DFT results

Q: What does DFT-PBEsol give for ScGaSi2O7 (C2)?
A: The hole effective mass mh* harmonically averaged over directions is 2.093 mₑ.